crystal; space group; method; result
VCrCo₂; No. 123; r2SCAN; "magnetisation μ_0M 1.21 T; P(E_F) 72 %"
RbLi₂RuCl₈; No. 2; r²SCAN+rVV10; "Li–Cl nearest-neighbor distance 2.28 angstrom; Ru–Cl nearest-neighbor distance 2.28 angstrom; Rb–Cl nearest-neighbor distance 3.34 angstrom"